DFT results

the gas-phase reaction TiCl2(OiPr)2 → TiCl2(OiPr) + OiPr by a collision-limit estimate on ωB97M(2)//PBE0-D3(BJ) (remark: not checked against measurements) → log10(k∞,max/s⁻¹) at 200 °C -25.0, log10(k∞,max/s⁻¹) at 300 °C -17.1, log10(k∞,max/s⁻¹) at 400 °C -11.5